Calculated properties

1. t-ZrO₂ (100) slab in vacuum (P42/nmc, 8 cation layers), indexed with a = 3.6 Å, b = 3.6 Å, c = 5.2 Å, 1 × (O → 2 F) per 37 Å² surface cell on each side: r²SCAN on r²SCAN+rVV10 geometries (remark: not checked against measurements; it may have no barrier to the lower form; rough, as the bare film leaves this phase; only metastable) surface reaction energy for HF on the bare film, per O swapped for 2 F with H₂O eliminated (negative if downhill) -2.342 eV
2. free-standing (111) slab of polar orthorhombic (Pca21) Hf₀.₅Zr₀.₅O₂ with 2 cation layers, c-axis polarization, alternating hafnium and zirconium planes, H₂O uptake of 4 per 45 Å² per side: r²SCAN on r²SCAN+rVV10 geometries (remark: the same calculation in r2SCAN+rVV10 missed its lab check; includes the effect of the field from its faces' net charge) reaction energy per H₂O taken up by the bare film (negative if exothermic) -1.135 eV
3. free-standing (011) slab of polar orthorhombic (Pca21) HfO₂ with 8 cation layers, c-axis polarization, per 37 Å² cell: 1 extra F⁻ on the positive side, 1 extra H⁺ on the negative side: LDA on r²SCAN+rVV10 geometries (remark: not checked against measurements; rough, as the bare film leaves this phase) ΔE_rxn per pair of charges added to the faces (clean-slab reference, HF consumed, exothermic if negative) -1.951 eV